the gas-phase protolysis SiF4 + HN(CH3)2 → SiF3N(CH3)2 + HF / ωB97X-D3(BJ) / bond length r(Si–F) (reactant 1, reacting bond) 1.57 Å / first-reactant Mayer bond order for the Si–F bond that undergoes reaction 1.20 / Si Hirshfeld charge (first reactant) 0.69 e / R_H–N (reacting bond in reactant 2) 1.01 Å / Mayer bond index for the H-N bond that reacts in the second reactant 0.98
transition state in the aqueous cleavage of the Si-F bond of Si(SiH3)3-F (a cluster model of silicon after a halogen's etch) by water, 1 further explicit water, in pure water, direct path with no adduct; at this point: Si-O forms, Si-F breaks and 2 H transfers / B3LYP-D4/C-PCM / Si-F bond distance (bond to the leaving group) 1.938 Å / modulus of the imaginary frequency ω_i 188 cm⁻¹ / Si···O distance for the bond being formed 1.747 Å / forming bond–leaving group bond angle 82 deg